Computed values

crystal	case	method	remark	dielectric displacement at the film centre [μC cm⁻²]
capacitor at V = 0 (film: wurtzite ZnO (0001), both electrodes: TiC (111) with Ti termination)	single-domain film of 8 cation layers, rocksalt TiC strained to the film lattice	r2SCAN+rVV10	not checked against measurements; the electrode is strained by up to 5.7%; an interface reacted; sensitive to the k-mesh; a band edge is near the Fermi level in r2SCAN+rVV10, so carriers may spill into the film	94.0